DFT-PBEsol run on ZrGaH3 (Cmcm), (001) surface, 8.2 Å film (remark: doubtful: the cell's symmetry or starting geometry may have kept it from a lower structure) finished: specific surface energy = 0.83 J/m2
PET-MAD-S 1.6 (machine-learned potential) run on NaSi2N3 (Cmc21), (110) surface, 9.5 Å film finished: specific surface energy = 1.55 J/m2
GFN1-xTB (tight binding) run on NbWS2Se2 (P3m1), Bi-for-W substitution (Bi_W), 1-in-4 replacement (remark: doubtful: it relaxed to a cell whose proportions differ from the given one's by over 8%) finished: density of states N(E) averaged over approximately EF ± 0.4 eV = 0.668 states/eV per atom
PET-OMat-S (machine-learned potential) run on MnFe2Co2 (C2/m) finished: formation energy = 0.01 eV/atom
PET-MAD-S 1.6 (machine-learned potential) run on hcp lead (P63/mmc), (0001)-oriented surface, 8.8 Å slab finished: specific surface energy = 0.36 J/m2 [observed: Pb (fcc, Fm-3m): mean surface energy 0.61 J/m² (best value, extrapolated to 0 K)]
MACE-MPA-0 (machine-learned potential) run on WNi (P4/mmm) finished: atomic volume = 13.4 Å³ per atom
DFT-PBEsol run on wurtzite silicon carbide, neutral H interstitial (H_i), Si-rich limit, 48-atom supercell finished: formation energy E_f = 2.59 eV
r2SCAN+D3(BJ) run on vanadium(III) oxychloride (Pmmn), nanosheet, 1-layer finished: magnetization M = 0.67 μ_B/atom
DFT (r2SCAN) run on WTa2Al9 (Fmmm) finished: density of states N(E) averaged over approximately EF ± 0.4 eV = 0.248 states/eV per atom
DFT-PBEsol run on Fe2CoNi (P4/mmm), (1 1 0)-oriented surface, 8.1 Å slab (remark: doubtful: the cells may differ in a second way, such as a distortion that only some of them made, so their differences needn't come from the stated change) finished: density of states N(E) averaged over approximately EF ± 0.2 eV = 0.830 states/eV per atom, spin polarization near the Fermi level = -62.11 %, largest atomic spin magnetic moment = 2.883 Bohr magnetons
DFT (LDA) run on ordered CdS0.75Se0.25 (P3m1), neutral Se antisite on the S site (Se_S) (site 2 of 3), 32-atom supercell, elemental reference states finished: formation energy E_f = 0.30 eV
DFT-PBE run on GaAlB4N6 (Cm), Sn-for-Al substitution (Sn_Al), 1-in-6 replacement finished: total spin magnetic moment of the cell = 1 Bohr magnetons, largest atomic spin magnetic moment = 0.190 Bohr magnetons